crystal; case; theory; remark; result
pristine Co(0001); "surface Co atom (bonded to H and 9 Co; level with the adsorbate-free surface's top heavy atom; one of 2 alike) beside reacted trisilylamine (split into H8NSi3 (on Co) and H (on Co)), coverage 1.19 per nm²"; r²SCAN+rVV10; other products may be lower; "cobalt–hydrogen bond length 1.80 angstrom; shortest Co–Co bond length 2.40 angstrom; maximum bond distance r_max(Co–Co) 2.48 angstrom"
adsorbate-free CoSi₂(111) cut to expose an intact Si-Co-Si sandwich layer; "surface Co atom (bonded to H and 7 Si; 0.6 Å below the adsorbate-free surface's top heavy atom) beside reacted B2H6 (split into B2H5 (on Co and Si) and H (on Co)), coverage 0.91 per nm²"; r²SCAN+rVV10; other products may be lower; "cobalt–hydrogen bond length 1.59 angstrom; shortest Co–Si bond length 2.25 angstrom; largest bond length d(Co–Si) 2.35 angstrom"